rev-vdW-DF2 run on solid FeMn(acac)3(hfac)2, molecular solid with P-1 symmetry, 2-formula-unit primitive cell, idealized ordered version of a disordered crystal finished: Mn-O bond length (avg.) = 2.142 angstrom, Fe-O bond length (avg.) = 2.025 angstrom, smallest intermolecular O–H separation = 2.43 angstrom, intermolecular d_min(H···H) = 2.16 angstrom, smallest intermolecular F–H separation = 2.43 angstrom, smallest intermolecular Fe–C separation = 4.05 angstrom